With HSE06, we obtain for a SrS₂(100) slab (space group I4/mcm) (S-terminated, with Sr beneath, from the bulk band edges) a CBM depth below vacuum of 2.58 eV.

Calculations on a KBaAsO₄(100) slab (space group Pnma) (K-terminated, with O, 2 O, As and BaO beneath, from the bulk band edges) with r2SCAN yield a CBM depth below vacuum of 1.32 eV.

With r2SCAN, we obtain for migration of the tin interstitial in β-Ga₂O₃ (q = +4) (remark: r2SCAN's barrier changed by +0.36 eV from the smaller supercell to the larger, so it may not be converged in the cell's size; In r2SCAN a form with the displaced host atom further from the guest, or the host further rearranged, lies up to 0.5 eV below the lowest compact form) a ΔEm ([0 0 1] direction) of 1.11 eV, an upper bound on the migration barrier in the (1 0 0) plane of 2.13 eV and an activation barrier for 3D migration (upper bound) of 2.27 eV.

With r2SCAN, we obtain for the (001) surface of Ni3Cu (space group C2/m) (ending in Ni over Ni and Ni and, on the other side, ending in Cu over Ni) an avg. surface energy γs of 2.27 J/m² and a tensile surface stress averaged over both faces and all in-plane directions of 1.7 N/m.

With r2SCAN, we obtain for a LaMgRh(100) slab (space group Pnma) (Mg-terminated, with La beneath) a vertical relaxation of surface magnesium (negative towards the centre of the slab) of 0.08 Å.

Calculations on a Sc₆Sn₂O(110) slab (space group Fm3̄m) (terminated by half a plane of Sc, with Sc₂Sn₂O beneath) with r2SCAN yield a vertical relaxation of surface scandium (negative towards the centre of the slab) of -0.07 Å.

With HSE06, we obtain for the silicon-sulfur pair (SiIn–SAs) in CuAu-type InGaAs₂ (long-range-ordered alloy) an association energy (S_As⁺ + Si_In⁺ → (S_As–Si_In)²⁺, energy released on pairing) of -0.65 eV.

With r2SCAN, we obtain for a RuIn₃(100) slab (space group P4₂/mnm) (RuIn₂-terminated, with RuIn₂ beneath, from the bulk band edges) a CBM depth below vacuum of 3.90 eV.

Calculations on a NiP₄O₁₁(100) slab (space group P2₁/c) (O-terminated, with P beneath) with r2SCAN+U yield a vertical relaxation of surface oxygen (negative towards the centre of the slab) of 0.07 Å.

Calculations on N vacancy in Al5C3N (space group P63/mmc) (in the growth that favours it most) with r2SCAN with HSE06 band edges (remark: further charges may be stable) yield a defect formation energy at mid-gap of 0.81 eV.

Calculations on antisite vanadium on the scandium sublattice in zircon ScVO₄ with r2SCAN with HSE06 band edges (remark: further charges may be stable) yield a charge-state transition level (2+/+) referenced to the VBM of 1.54 eV, a charge-state transition level (2+/+) under the CBM of 2.62 eV, a charge-state transition level (+/0) referenced to the VBM of 2.25 eV and a charge-state transition level (+/0) under the CBM of 1.91 eV.

Calculations on substitutional aluminum on the magnesium site (AlMg) in zinc-blende MgSe with r2SCAN+rVV10 with HSE06 band edges (remark: further charges may be stable) yield a number of unpaired electrons in the +1 charge state of 0.00 and a number of unpaired electrons in the 0 charge state of 1.

Calculations on an arsenic vacancy (VAs) in In₄AsP₃ (space group Amm2) with r2SCAN+rVV10 with HSE06 band edges (remark: further charges may be stable) yield an emission FWHM at room temperature for hole capture in charge state -1 of 0.27 eV.

With r2SCAN+rVV10 with HSE06 band edges, we obtain for substitutional selenium on the sulfur site (SeS) in Pd₃P₂S₈ (space group P3̄m1) (6i, frac. coords. 0.18 0.82 0.19, growth conditions minimizing the defect's E_form) a defect formation energy at mid-gap of 0.04 eV.

With r2SCAN, we obtain for a SrCu₂SiS₄(001) slab (space group I4̄2m) (terminated by half a plane of Cu, with 2 S beneath, from the bulk band edges) a CBM depth below vacuum of 3.34 eV.

Calculations on Bi on Tl's site in TlBiTe2 (space group R-3m) (in the growth that favours it most) with r2SCAN+rVV10 with HSE06 band edges (remark: further charges may be stable) yield an E_form at the VBM (q = +2) of -0.24 eV, an E_form at the VBM (q = +1) of 0.42 eV and an E_form at the VBM (q = 0) of 1.09 eV.